triclinic C12H11BNF3 (space group P1) was studied in r2SCAN+rVV10, where its shear modulus equals 5 GPa and its Young's modulus equals 12 GPa.
NaSiB3 (space group R-3m) was studied in DFT-r2SCAN, where its formation energy equals -0.2 eV/atom.
Within DFT-r2SCAN, the (100) surface of KTaO3 (space group Pm-3m) is found to have a surface energy of 0.9 J/m2.
Within DFT-r2SCAN, CaCo2O4 (space group Cmcm) is found to have a volume of 9 Å³/atom.
Ti2ReOs (space group Fm-3m) was studied in DFT-PBEsol, where its calculated band gap equals 0.0 eV.
Within DFT-HSE06, trigonal Ge2As2Se5 (space group P-3m1) is found to have a least vertical distance from the electrons' band to the next, near its edge, in HSE06, up to 5 eV of 0.22 eV and a limited density-of-states mass of the electrons in HSE06 of 1.15 mₑ.
Within DFT-r2SCAN, corundum-type Mg4Nb2O9 is found to have a calculated band gap of 4.2 eV.
Within r2SCAN+rVV10, rhombohedral Cu3CrS3 (space group R-3) is found to have a bulk modulus of 97 GPa.
the trigonal TiTa2 (20-21) surface (space group P-3m1) was studied in r2SCAN+rVV10, where its work function equals 3.7 eV.
HgCdGa (space group I4mm) was studied in r2SCAN+rVV10, where its formation energy equals 0.1 eV/atom.
Within DD-r2SCANH with spin-orbit coupling, tetragonal RbAuH3 (space group I4/mmm) is found to have an excess of the least direct gap over the band gap by DD-r2SCANH of 0.02 eV.
PrVO4 (space group P21/c) was studied in r2SCAN+U, where its formation energy equals -3.1 eV/atom.
Within DFT-r2SCAN, the (111) surface of Pd2AgHg (space group P4/mmm) is found to have a work function of 4.7 eV.
Within DFT-HSE06, MgIn2P12N22 (space group C2/m) is found to have a calculated band gap of 4.3 eV.
orthorhombic ScPtZn (space group Cmcm) was studied in DFT-PBEsol, where its phonon-limited resistivity at 300 K along the best direction equals 9.17 μΩ cm, its ratio of the highest to the lowest resistivity by direction equals 2.40, its phonon-limited resistivity at 77 K by Ziman's formula equals 2.40 μΩ cm, its rise of the phonon-limited resistivity with temperature at 300 K equals 0.359 % per K, its Drude lifetime of the electrons at 300 K equals 14.1 fs and its plasma energy in PBEsol equals 4.93 eV.
triclinic NaMg5CdInO8 (space group P1) was studied in DFT-r2SCAN, where its formation energy equals -2.4 eV/atom.